DFT results

Task: estimate the HSE06 with r2SCAN's spin-orbit shift result for a WSeTe/PtTe₂ van der Waals heterostructure.
Answer: calculated band gap of PtTe₂ 0.646 eV and calculated band gap of WSeTe 1.493 eV

Q: What does HSE06 with r2SCAN's spin-orbit shift give for a SnS/PdSe₂ van der Waals heterostructure?
A: The calculated band gap of PdSe₂ is 2.252 eV and the calculated band gap of SnS is 2.126 eV.